crystal & space group & case & theory & result \\
\hline
Fe2NiB3 & Cmcm, #63 & -4.5% biaxial strain parallel to (001) & r²SCAN & total magnetic moment per atom 0.2 μ_B/atom \\
Mn3CoO4 & R-3m, #166 & - & MACE-MPA-0 (machine-learned potential) & elastic constant C44 54.08 GPa \\